{"formula": "Ru2Al3", "sg": "I4/mmm", "case": "randomly placed Al vacancies, 6.0 per 100 lattice sites, or 10% of the Al sites", "xc": "PBEsol", "crystal density [g/cm3]": 6.97, "volume change relative to the perfect crystal with the same number of lattice sites (uncertainty at least 0.5 percentage points) [%]": -2.8}
{"formula": "ZrO2:Ti (Pca2₁, Ti on 6.25% of cation sites)", "case": "(111) film, εxx = εyy = +1%, single SQS cell (Zr30Ti2O64)", "xc": "r²SCAN+rVV10", "crystal density [g/cm3]": 5.884, "effective infrared-active mode frequency [1/cm]": 287}
{"formula": "wurtzite Al0.67Sc0.33N alloyed with Mg and Ti at 8.33% and 8.33% of the cation sites, respectively", "case": "fully relaxed, single Al24Sc16Ti4Mg4N48 SQS", "xc": "r²SCAN+rVV10", "crystal density [g/cm3]": 3.420, "effective polar phonon frequency perpendicular to c [1/cm]": 600, "effective frequency of polar phonons polarized along c [1/cm]": 443}
{"formula": "ZrO2 with the monoclinic P21/c structure, La acceptors on 6.25% of the cation sublattice, O-site vacancies (1.56%) providing charge compensation", "case": "polar-phase (111) in-plane lattice, ε∥ = +2%, this phase in its lowest-energy epitaxial orientation, single quasirandom Zr30La2O63 supercell", "xc": "r²SCAN+rVV10", "crystal density [g/cm3]": 6.033, "effective infrared-active mode frequency [1/cm]": 324}